Calculated properties

WC-type HfN
functional: PBE
density of states at the Fermi level: 0.885 states/eV per atom
mean Fermi velocity: 3.170 10⁵ m/s

Cd2Rh [P4/mmm, tetragonal], +0.8% biaxial strain in the (001) plane
functional: WC
density of states within about 0.2 eV of the Fermi level: 0.376 states/eV per atom
mean Fermi velocity: 7.206 10⁵ m/s
energy relative to the unstrained cell: 1.148 meV/atom
mean in-plane stress, positive in tension: 1.095 GPa